Calculated properties

## indium aluminum phosphide (InAl3P4) in P-43m, #215, Sc at the Al position (Sc_Al), ordered phase of the alloy
DD-RSH-CAM results
only stable charge state q: 0.00 e

## cubic CdTe, Mg at the Cd position (Mg_Cd)
DD-RSH-CAM results
only stable charge state q: 0.00 e

## Ga7AlAs8 in F-43m, La on Ga's site, an ordered alloy, on the 4a site with 4 As neighbours at a mean 2.46 Å
DD-RSH-CAM results
remark: a further charge may be stable
only stable charge state q: 0.00 e

## 3C-GaP, Sc at the Ga position (Sc_Ga)
DFT-HSE06 results
only stable charge state q: 0.00 e